Computed values

formula	space group	functional	hole mass (harmonic mean over directions) [m_e]
AlGa3As4	#38	PBEsol	0.104